We ran HSE06 hybrid DFT on CaCdNb4O12 [C2/m] and found that its volume per atom is 13.0 A^3/atom.

We ran DFT (PBEsol) on Ti4CoSe8 [C2/m] (on the lattice of Ti4CoS8) and found that its average distance from each atom to its closest neighbor is 2.375 Å and its d$_{avg}$ (Se site to first-shell neighbours) is 2.440 Å.

When La$_{2}$Ni$_{4}$GeSb$_{3}$ [P$\bar{4}$m2] is calculated with revTPSS (remark: doubtful: it includes the strain energy of another functional's geometry), the E$_{f}$ is -0.76 eV per atom.

We ran HSE06 hybrid DFT on Rb2MgCdF6 [Fm-3m] (+2% biaxial strain in the (001) plane) and found that its volume per atom is 15.8 A^3/atom.

We ran r2SCAN meta-GGA on InNiF$_{3}$ (indium nickel fluoride) [Pm$\bar{3}$m] and found that its effective mass of electrons is 1.16 mₑ.

We ran SevenNet-0 (machine-learned potential) on FeRuZn$_{6}$ intermetallic [Cmcm] (+0.75% shear strain between [010] and [001]) and found that its E$_{strain}$ is 0.065 meV atom⁻¹ and its τ is 0.206 GPa.

We ran DFT-LDA on K$_{2}$AuAgTe$_{2}$ (potassium gold silver telluride) [C2/m] and found that its computed lowest direct bandgap is 0.944 eV.

When Tl$_{3}$PoF [Pm$\bar{3}$m] is calculated with DFT (PBEsol), the G$_{VRH}$ is 13.65 GPa, the modulus of elasticity (Hill average) is 36.01 GPa, the elastic modulus C$_{11}$ is 63.43 GPa, the elastic modulus C$_{12}$ is 18.07 GPa, the elastic modulus C$_{44}$ is 9.59 GPa and the Poisson's ratio (Hill) is 0.319.